First-principles data

Task: estimate the PBEsol on HSE06 geometries result for the V_P-H_i associate in 3C-GaP (charge -1, spin 1/2, about Cs symmetry, nucleus: Ga with 1 H at 2.29 Å and 3 P at 2.39 to 2.40 Å, with the most spin).
Answer: net spin on the atom (in its Voronoi cell) 0.297 electrons

Task: estimate the PBE0-D3(BJ)/SMD//B3LYP-D4 result for the reaction in which HF cleaves the B–O bond of the borosilicate glass model fragment B(OH)2-OSi(OH)3 in an aqueous medium (2 additional explicit H₂O, etchant at 1 mol L⁻¹, associative reaction path) (remark: this method missed its lab check).
Answer: Gibbs energy of the reactant complex relative to the separated reactants (25 °C) 14.6 kJ/mol, Gibbs energy of the first transition state relative to the separated reactants (B-F forms and H transfer, 25 °C) 57.6 kJ/mol, Gibbs energy of the first intermediate relative to the separated reactants (adduct, 25 °C) 24.5 kJ/mol, Gibbs energy of the second intermediate relative to the separated reactants (adduct, 25 °C) 34.8 kJ/mol, Gibbs energy of the third transition state relative to the separated reactants (B-O breaks, 25 °C) 46.6 kJ/mol and Gibbs energy of the product complex relative to the separated reactants (25 °C) 9.9 kJ/mol